Calculated properties

[HISS] Si dangling bond (backed by two Si and one Ge) with As in place of the Si near the interface of SiO2 on Si0.5Ge0.5(001) strained to Si, in the Si0.5Ge0.5, 0.8 Å away from interface 2 (remark: one site in one model; shallow levels aren't counted): stable charge across the gap of Si0.5Ge0.5 = 0.00 e